Cu₉AlIn₂ (No. 71) by vdW-DF3-opt2 (remark: doubtful: it includes the strain energy of another functional's geometry) => E_mix (ref. Cu₃Al and Cu₃In, both Fm-3m) -2.168 meV atom⁻¹